Simulation summary

According to r²SCAN+D3(BJ)-ATM+SOC, Bi$_{2}$S in P-3m1 has a density of states within about 0.4 eV of the Fermi energy of 0.308 states/eV per atom.